Q: What does DFT (PBE) give for a tantalum-for-tungsten substitution in WMoO₆ (space group P4mm, tetragonal) (1 in 4)?
A: The lattice constant a is 5.358 Å, the lattice constant c is 4.057 Å, the mean distance from the doped site to its 5 nearest neighbours is 1.948 Å and the change in volume per atom is 0.820 %.

Q: What does r2SCAN meta-GGA give for ZrTi₂N₃ (space group I4/mmm, tetragonal)?
A: The lattice constant a is 3.100 Å and the lattice constant c is 13.11 Å.

Task: estimate the DFT (PBEsol) result for Bi substituting for Pb (next to 2 Se and 4 Te) in Pb2Sn4Se3Te3 (space group P2/m) (1 in 4).
Answer: lattice constant a 7.512 Å, lattice constant b 4.374 Å, lattice constant c 10.65 Å, mean distance from the doped site to its 6 nearest neighbours 3.097 Å and change in volume per atom 0.198 %

Task: estimate the DFT (PBEsol) result for a magnesium-for-sodium substitution in NaGaH₄ (sodium tetrahydridogallate) (space group Cmcm, orthorhombic) (1 in 6).
Answer: lattice constant a 6.819 Å, lattice constant b 6.291 Å and lattice constant c 6.974 Å

Q: What does DFT (PBE) give for Hf4N3 (space group R3m)?
A: The lattice constant a is 3.197 Å, the lattice constant c is 31.77 Å, the density is 13.39 g/cm³, the mean distance to the nearest neighbour is 2.255 Å and the shortest distance between two atoms is 2.225 Å.

Q: What does PBE+D3(BJ) give for WMoTe₄ (space group P6̄m2, hexagonal)?
A: The lattice constant a is 3.489 Å and the lattice constant c is 13.67 Å.

Task: estimate the DFT (PBE) result for rock-salt lead monotelluride.
Answer: lattice constant a 6.569 Å, density 7.844 g/cm³, mean distance to the nearest neighbour 3.285 Å and mean distance from Te to its 6 nearest neighbours 3.285 Å
As measured, it has a = 6.46 Å (cubic, 298 K) and a density of 8.16 g/cm³ (300 K).

Q: What does DFT (PBE) give for a 2D sheet of MoSTe?
A: The lattice constant a is 3.365 Å and the height between the outermost atoms is 3.377 Å.